a 5-atom Au cluster on graphene, unreacted with the surface by r2SCAN+rVV10 (remark: this method missed its lab check; a larger cell may hold a lower, longer shape) → energy of the heaped or upright form less the flat-lying form -0.01 eV
gaseous NHtBu, name: tert-butylaminyl radical by ωB97M-V//ωB97X-D3(BJ) → N(2p) character of the attached electron's orbital at the anion's equilibrium geometry 85 %, C(2p) character of the attached electron's orbital at the anion's equilibrium geometry 6 %, √⟨r²⟩ of the excess-electron orbital at the anion's equilibrium structure 1.5 Å
c-Si, substitutional vanadium, charge -1, spin 1, about Td symmetry, nucleus: V with 4 Si at 2.44 to 2.45 Å, part of the defect and with the most spin by PBEsol on HSE06 geometries → net spin within the atom's Voronoi cell 1.815 electrons
gas-phase reaction Ru(C6H6)(dmbd) → Ru(dmbd) + C6H6, dmbd: 2,3-dimethylbutadiene by a collision-limit estimate on ωB97M(2)//PBE0-D3(BJ) (remark: not checked against measurements; far from the other functionals) → maximum possible log10 k∞ at 200 °C, k∞ in s⁻¹ -19.7, maximum possible log10 k∞ at 300 °C, k∞ in s⁻¹ -12.9, maximum possible log10 k∞ at 400 °C, k∞ in s⁻¹ -8.2
tetragonal (P42/nmc) Hf0.5Zr0.5O2 with Lu on 6.25% of the cation sites and compensating vacancies on 1.56% of the O sites, clamped to the polar phase's (111) plane at 0% biaxial strain, in its own lowest orientation, one quasi-random Hf15Zr15Lu2O63 cell by PBEsol (remark: not checked against measurements) → smallest of the three pseudocubic lattice parameters 5.065 Å, middle pseudocubic lattice parameter 5.075 Å, length of the longest pseudocubic cell edge 5.166 Å
amorphous Si3N4 with 4.3 NH2 and 4.3 NH per nm², imidazole adsorbed, 1.16 nm² cell by r2SCAN+rVV10 (remark: not checked against measurements; one patch of a glass that a learned potential made; the slab has a lower form) → molecular adsorption energy (negative if bound) -0.96 eV
amorphous InGaO_x (In/Ga = 1/1), O atom (bonded to 3 In and 1 Ga at 1.91 to 2.35 Å), defect-free, melt-quenched sample 2 by LAK on r2SCAN geometries (remark: such values missed their lab check; a learned potential made the glass) → ¹⁷O C_Q -3.27 MHz
Mo(110) surface with a 1/2 ML (2×1) oxygen overlayer in threefold sites, N atom (bonded to 2 C and Sn, and to Mo of the surface; one of 2 alike) of intact adsorbed Sn(NMe2)4, adsorbed at a surface density of 0.89 × 10¹⁴ per cm² by r2SCAN on r2SCAN+rVV10 geometries → Q_Bader of N (ground state) -1.21 e, Q_Bader of N (final state, incl. core-hole charge) -1.18 e, change in adsorbate Bader electron population from the ground state to the core-hole state (overestimates electron transfer) 0.51, difference between the highest and lowest initial-state N 1s shifts of like atoms 0.14 eV
pristine (1̄11) facet of m-HfO₂, surface Hf atom (bonded to 6 O, and to C of the adsorbate; 0.9 Å below the adsorbate-free surface's top heavy atom) beside intact adsorbed AlMe2Cl, adsorbed at a surface density of 0.76 × 10¹⁴ per cm² by HSE06 ΔSCF on r2SCAN+rVV10 geometries (remark: its lab check passed, but had no case like this; less sure for a transition metal in a compound) → Hf 4f7/2 binding energy shift relative to the substrate peak 0.23 eV
a-InGaZnO (In:Ga:Zn = 5:1:6), O atom (bonded to 3 In and 1 Ga; 3.42 Å from the defect) at an O vacancy (charge +2; the missing O was bonded to 2 In and 2 Zn; nearest metals Zn at 1.9 Å, In at 2.2 Å, In at 2.3 Å, Zn at 2.6 Å and Ga at 3.2 Å) by r²SCAN (remark: not checked against measurements; a learned potential made the glass; without the cell's charged background, about 0.2 eV higher per unit of positive charge; with the core hole its sign may differ) → initial-state contribution to the O 1s binding energy shift from the average over O atoms in the defect-free film 0.34 eV, initial-state contribution to the O 1s binding energy shift, referenced to the same atom with no defect present 0.04 eV
HfZrO4 (Pc), vacancy of Hf next to a vacancy of O, an ordered alloy, in its lowest form at each charge by r²SCAN (remark: not checked against measurements) → lowest principal value of the defect elastic dipole, q = -2, Fermi energy at the valence-band maximum (expansion positive) 1.3 eV, median eigenvalue of P_ij for q = -2 and E_F = E_v (positive = lattice expansion) 7.4 eV, P_1 in the -2 charge state for E_F = E_v (elastic dipole principal values ordered P_1 ≥ P_2 ≥ P_3, positive for dilatation of the crystal) 14.8 eV
TiAl thermal ALD (TiI₄ → Al(CH₃)₃ → H₂) on Al-terminated gamma-TiAl(110), doses: 10 Pa for 2 s then 100 Pa for 10 s then 100 Pa for 10 s, with 5 s purges by a mean-field microkinetic model on r2SCAN+rVV10//rev-vdW-DF2 (worse than guessing on published processes) (remark: this model missed its lab check; saturation is unsure, as dense layers rebuild the surface; the slab's lower magnetic state isn't used; the cycles deposit an excess of the co-reactant's metal, with solid C favoured; the co-reactant alone keeps depositing its own metal) → net Al GPC at 400 °C 3.6 atoms/nm², net Ti GPC at 400 °C 0.00 atoms/nm²
polar Pca2₁ phase of HfO₂ with 6.25 cat.% Al and compensating vacancies on 1.56% of O sites, (111) layer under equibiaxial strain of 0%, one Hf₃₀Al₂O₆₃ special quasi-random cell, domain-wall-free switching through Pbcm with oxygen displaced across the cation layers by LDA (remark: the same calculation in r2SCAN+rVV10 missed its lab check; real films switch at far lower fields) → intrinsic coercive field from the maximum slope of the switching path, forward 19.8 MV/cm, backward-switching intrinsic E_c, from the steepest gradient of the energy–polarization path 18.5 MV/cm
CHF₃/(2×2)-O/Ir(111) with a quarter monolayer of fcc-site O, molecular adsorbate, areal density 0.98 nm⁻² by r2SCAN+rVV10 (remark: not checked against measurements) → adsorption energy (negative if bound) -0.35 eV
4H-SiC, Ti incorporated on the Si sublattice (Ti_{Si}), 4H polytype, charge 0, on the Si site with 4 C at 1.88 to 1.89 Å, atom: C with 4 Si at 1.90 to 1.91 Å, 3.1 Å from the defect by HSE06 ΔSCF on r2SCAN geometries (remark: such values missed their lab check) → C 1s binding energy shift with respect to the corresponding site in the pristine bulk 0.10 eV, C 1s core-level shift with respect to the site-averaged pristine bulk value 0.13 eV
fragmentation of cyclo[CH(SiH₃)CHCHCHCH] into cyclopentadienyl and SiH₃ (all species adsorbed) on the (021) plane of C49-TiSi₂ (Si termination, axes ordered a < c < b) by rev-vdW-DF2 (remark: the barrier may be too low, as DFT didn't follow the whole path) → breaking Si-C bond distance at the TS 2.77 Å, ν‡ (magnitude of the imaginary frequency, fixed slab) 222 cm-1, transition-state net Bader charge of the adsorbate -2.17 e, E_ZPE(TS) − E_ZPE(IS) -0.08 eV